Calculated properties

| Compound | Space group | Case | Functional | Remark | Result |
|---|---|---|---|---|---|
| O interstitial in amorphous In-Ga-Zn-O (In:Ga:Zn = 2:1:2) | - | where the defect of charge 0 is a peroxide species, first O coordinated to Zn at 2.00 Å and In at 2.14 Å, second to Zn at 1.93 Å and In at 2.27 Å, E<sub>F</sub> at the bottom of the conduction band, with respect to 1/2 O<sub>2</sub> | HSE06 (relaxed in HSE06) | a learned potential made the glass; not checked against measurements, and a related check on crystals missed; one site in one model; includes a lasting rearrangement of the glass | energy of formation for charge state -2 -0.11 eV |
| GaN(10-10), with one NH2 on each top Ga and one H on each top N | - | O atom (in C5H7O2, which has no bond to the surface; bonded to C; accepting 3 H bonds from N; one of 2 alike) of reacted acetylacetone (enol) (split into C5H7O2 (with no bond to the surface) and H (on N)), coverage 1.01 per nm² | r2SCAN+rVV10 | other products may be lower | interatomic distance between bonded O and C atoms 1.26 Å; minimum H···A hydrogen-bond distance with this atom as acceptor A and N as donor 2.12 Å; height above the topmost non-hydrogen atom of the adsorbate-free surface 0.6 Å |
| Si | Fd-3m | Ru on Si's site at the Frank partial of interstitial type, Burgers vector 1/3⟨111⟩, line along ⟨110⟩, fault plane (111), core structure: 5/7 ring, with every atom fourfold, one defect per 15.4 Å of line | HSE06 on r2SCAN geometries | the same calculation in r2SCAN missed its lab check | E<sub>b</sub> to the dislocation (E<sub>b</sub> > 0 attractive), E<sub>F</sub> − E<sub>VBM</sub> = 0.19 eV 1.18 eV; E<sub>b</sub> to the dislocation (E<sub>b</sub> > 0 attractive), E<sub>F</sub> − E<sub>VBM</sub> = 0.8 eV 1.18 eV |
| amorphous In-Ga-O with In:Ga = 1:2 | - | O atom (bonded to 2 In and 1 Ga; 3.03 Å from the defect) at an O vacancy (charge 0; the missing O was bonded to 1 In and 2 Ga; nearest metals Ga at 1.6 Å, In at 1.7 Å, Ga at 1.9 Å, Ga at 3.0 Å and Ga at 3.4 Å) | DFT-r2SCAN | not checked against measurements; a learned potential made the glass; with the core hole its sign may differ | ΔE<sub>B</sub>(O 1s, initial state) with respect to the pristine-film O average 0.02 eV; defect-induced initial-state shift in the O 1s binding energy of the same atom -0.24 eV |
| amorphous Ga-Zn-O with Ga:Zn = 2:1 | - | Zn atom (bonded to 4 O at 1.91 to 2.09 Å) (the higher in coupling of 2 such), defect-free, melt-quenched sample 3 | HSE06 on r2SCAN geometries | such values missed their lab check; a learned potential made the glass | ⁶⁷Zn C_Q 25.3 MHz |
| gas-phase dissociative electron attachment e⁻ + As(NH2)(OtBu)2 → As(NH2)(OtBu)⁻ + OtBu | - | - | B2GP-PLYP-D3(BJ)//ωB97X-D3(BJ) | not checked against measurements | thermodynamic energy threshold E<sub>thr</sub> at 0 K 2.54 eV |
| tetragonal SrTiO3 | I4/mcm | Os on Ti's site, charge +3, spin 1/2, about C1 symmetry, nucleus: Os with 6 O at 1.82 to 1.89 Å, part of the defect and with the most spin | DD-PBE0 on HSE06 geometries | transition-metal guests' couplings missed their lab check; much of the isotropic part may be the PAW potential's error; the PAW potential made test molecules' isotropic parts too large; some of the distortion may be the host's own; the orbital term is left out, and may be large; the isotropic part lacks core polarization | A<sub>iso</sub>(¹⁸⁹Os) -308 MHz |
| Nb<sub>2</sub>N | P-31m | Rh hopping between interstitial positions | RPBE on r2SCAN geometries | not checked against measurements; a lower, disordered structure isn't counted | in-plane migration barrier, (001) plane 0.67 eV; migration barrier in all three dimensions 1.69 eV; transition-state solution energy of Rh, highest saddle, vs. elemental bulk Rh 5.81 eV |
| gaseous NiCl2 | - | name: nickel dichloride | G0W0@ωB97X-D3(BJ)//ωB97X-D3(BJ) | not checked against measurements | BE of occupied level 7 (levels counted from the highest, degeneracies grouped) 13.1 eV; BE of occupied level 8 (levels counted from the highest, degeneracies grouped) 13.5 eV; BE of occupied level 9 (levels counted from the highest, degeneracies grouped) 14.8 eV; BE of occupied level 10 (levels counted from the highest, degeneracies grouped) 15.3 eV; BE of occupied level 11 (levels counted from the highest, degeneracies grouped) 16.1 eV; BE of occupied level 12 (levels counted from the highest, degeneracies grouped) 16.1 eV |
| interstitial H in the Si<sub>2</sub>N<sub>2</sub>O/Si(001) interface region | - | depth 0.5 Å in Si (interface 1), bonded to 1 Si in charge state +1 and to 1 Si in charge state -1 | DFT-HSE06 | one site in one model; shallow levels aren't counted; includes a wider rearrangement of the stack | equilibrium trap charge state with E<sub>F</sub> at E<sub>v</sub> of Si 1 e; equilibrium defect charge for the Fermi level at E<sub>C</sub> of Si -1 e |
| AlH3(N(CH3)3) adsorbed on Al-terminated γ-TiAl(110) precovered with 6.6 I per nm² | - | lateral cell area: 1.37 nm² | rev-vdW-DF2 | the layer rearranges into a higher form than its reference, and a lower one may exist; it may split as it lands; may include a further rebuilding of the surface | minimum Al-Al bond length between adsorbate and surface 3.02 Å; nearest-neighbour H_ads–Al_surf distance 1.75 Å; nearest-neighbour H_ads–Ti_surf distance 1.87 Å; Al-N bond length of the adsorbed species 2.10 Å; C-N bond length of the adsorbed species 1.49 Å; largest Al-H bond length inside the adsorbate 1.94 Å |
| α-cristobalite SiO<sub>2</sub>(101) with a single-silanol density of 4.9 nm⁻² | - | band of the O-H stretch of OH bonded to Hf (the 3rd highest in wavenumber of 3 such; one mode per cell) at the reacting site before the step Hf-O-H* + SiH(NMe2)3 → Hf-O-SiH(NMe2)2* + HNMe2 (earlier: HfCl4 binds at O-H and loses Cl as HCl, then H2O replaces the grafted group's Cl with OH, releasing HCl (three times)), A<sub>cell</sub> = 1.6 nm² | DFT-PBEsol | - | mean bond length ⟨r⟩ of the stretching bonds 0.973 Å |